First-principles data

| formula | case | theory | r_min(Nb–P), charge state q = +2 [Å] | Δr(Nb) from the lattice site, q = +2 [Å] | r_min(Nb–P), charge state q = +1 [Å] | Δr(Nb) from the lattice site, q = +1 [Å] | r_min(Nb–P), charge state q = 0 [Å] | Δr(Nb) from the lattice site, q = 0 [Å] |
|---|---|---|---|---|---|---|---|---|
| zinc-blende BP | Nb_B center | DD-RSH-CAM | 2.24 | 0.87 | 2.24 | 0.98 | 2.25 | 0.19 |